First-principles data

Ca₂(Se₂O₅)(SeO₃) (P-1, no. 2) by HSE06 => computed band gap 4.8 eV
Sr₄Sb₂Te (I-42d, no. 122), (100)-oriented surface by r2SCAN (remark: perhaps lowered by a distortion) => surface energy per unit area 0.5 J/m2
CdSiN2 (Pmc21) by r2SCAN => bulk modulus B 187 GPa
TmCuS₂ (Pnma, no. 62), (100)-oriented surface by r2SCAN => surface energy per unit area 0.7 J/m2
ullmannite-type IrSbSe (P213), (100) surface by r2SCAN+rVV10 => surface energy per unit area 1.4 J/m2
cubic antiperovskite K₃OBr by r2SCAN+rVV10 => formation energy -1.5 eV atom⁻¹
Lu₆In₅RhO₁₈ (Cm, no. 8) by r2SCANh (remark: the magnetic order is undecided) => maximum magnetic moment on an individual atom 1.20 μB, volume magnetization μ0M 0.06 T
Y₅ScN₆ (C2/m, no. 12) by HSE06 => net spin moment 0.0 μB/atom